{"compound": "Cu3Au-type Ni₃Sn", "method": "r²SCAN", "density of states within about 0.4 eV of the Fermi level [states/eV per atom]": 0.766}
{"compound": "TiCrAs", "space_group": "P-62m", "system": "(10-10) surface, 22.7 Å film", "method": "GGA-PBEsol", "mean distance to the nearest neighbour [Å]": 2.454, "distance between the film's outermost nuclei [Å]": 21.15, "shortest distance between two atoms [Å]": 2.332}
{"compound": "(001)-oriented TiCoAl surface", "space_group": "No. 63", "system": "6.0-Å-thick slab", "method": "HSE12s", "density of states within about 0.2 eV of the Fermi level [states/eV per atom]": 0.445}
{"compound": "Ni₅O₈", "space_group": "No. 166", "system": "Cl_O (3-fold site), site fraction 1/16", "method": "r²SCAN", "remark": "doubtful: it includes the strain energy of another functional's geometry", "substitution energy [eV]": 0.81}
{"compound": "AuGa", "space_group": "P63/mmc", "system": "(11-20) surface, 7.7 Å film", "method": "HSE", "work function [eV]": 4.29}
{"compound": "HgTeSe₂", "space_group": "No. 12", "method": "rVV10", "volume [Å³ per atom]": 28.8}
{"compound": "Hf₂Se₃Te", "space_group": "No. 6", "system": "sheet, thickness 1 layer", "method": "rVV10", "electron affinity [eV]": 4.99}
{"compound": "(110)-oriented Fe₄NiAl₅ surface", "space_group": "No. 123", "system": "6.1-Å-thick slab", "method": "GGA-PBEsol", "mean distance to the nearest neighbour [Å]": 2.435, "distance between the film's outermost nuclei [Å]": 4.349, "shortest distance between two atoms [Å]": 2.396}